Simulation summary

compound & case & theory & remark & 0 K thermochemical threshold energy [eV] \\
\hline
reaction CF$_3$OO(g) + e⁻ → CF$_3$O⁻(g) + O(g) & parent molecule: trifluoromethylperoxyl radical & B2GP-PLYP-D3(BJ)//ωB97X-D3(BJ) & not checked against measurements & -2.07 \\
dissociative ionization of gaseous SnCl$_2$Br into SnClBr + Cl⁺ + 2 e⁻ by electron impact & - & ωB97M-V//ωB97X-D3(BJ) & not checked against measurements & 14.89 \\
gas-phase dissociative ionization e⁻ + TaCl(OMe) → Ta(OMe)⁺ + Cl + 2 e⁻ & - & ωB97M-V//ωB97X-D3(BJ) & not checked against measurements; a ground state's spin is unsure; spin-contaminated & 12.07 \\
the gas-phase ion-pair formation e⁻ + tBuSH → StBu⁺ (rearranged) + H⁻ + e⁻ & parent molecule: tert-butanethiol & ωB97M-V//ωB97X-D3(BJ) & not checked against measurements & 9.28 \\
the gas-phase dissociative electron attachment e⁻ + GeEtCl2 → GeEtCl + Cl⁻ & - & ωB97M-V//ωB97X-D3(BJ) & not checked against measurements & -0.94 \\
gas-phase dissociative electron attachment e⁻ + CrO2HEt → Cr(O)HEt + O⁻ & - & B2GP-PLYP-D3(BJ)//ωB97X-D3(BJ) & not checked against measurements; the double hybrid and the other functionals disagree; spin-contaminated & 5.37 \\
dissociative electron ionisation of isolated VO(OH) (products: VO, OH⁺, 2 e⁻) & - & CCSD(T)//ωB97X-D3(BJ) & not checked against measurements; some of this molecule's thresholds have a large triples correction & 17.48 \\
the gas-phase dissociative electron attachment e⁻ + MnO2 → MnO⁻ + O & - & CCSD(T)//ωB97X-D3(BJ) & not checked against measurements; some of this molecule's thresholds have a large triples correction; spin-contaminated & 3.07 \\